At the r²SCAN level, Fe at the Mo Σ3 (112) symmetric tilt GB with [1-10] tilt axis (bcc) (1 solute atom per 0.73 nm²) (remark: only its sign was checked against measurements) shows a Rice-Wang ΔW_sep per solute, most favorable free-surface site on either side of the fracture (< 0 embrittling) of -0.40 eV and a Δ(2γ_int), solute at its most stable site on either fracture surface of -0.09 J m-2.